Computed values

Y2Ni2Ga3 (C2/m), +1.5% shear, axes [010] and [001] | DFT-PBEsol | N(E) within ~0.2 eV of EF: 0.711 states/eV per atom | strain energy Es: 0.895 meV per atom | shear stress σs: 1.139 GPa